First-principles data

InGaZnO4 (space group R3m) doped with 1.4×10²¹ cm⁻³ Se on 11.1% of the Ga sites, crystal with Ga and Zn in separate layers, periodic array of neutral dopants, at the undoped r2SCAN lattice, second-lowest competing form, site symmetry 1 by r2SCAN (remark: not checked against measurements) => energy relative to the preferred form with site symmetry m 0.26 eV, mean bond distance between the selenium atom and its first neighbours 2.092 Å, shortest Se nearest-neighbor distance 1.951 Å, longest Se nearest-neighbor bond length 2.477 Å, Se off-center displacement 0.45 Å
β-Ga2O3 (C2/m) with Mn on 4.17% of the Ga sites (1.6×10²¹ cm⁻³), periodic array of neutral dopants, site beside 6 O, at the undoped r2SCAN lattice, third-lowest competing form, moved to the site beside 4 O, site symmetry m by r2SCAN (remark: not checked against measurements) => energy relative to the preferred form with site symmetry m 0.63 eV, mean bond distance between the manganese atom and its first neighbours 1.875 Å, shortest Mn nearest-neighbor distance 1.812 Å, longest Mn nearest-neighbor bond length 1.914 Å, Mn off-center displacement 0.19 Å, mag. moment/dopant 4 Bohr magnetons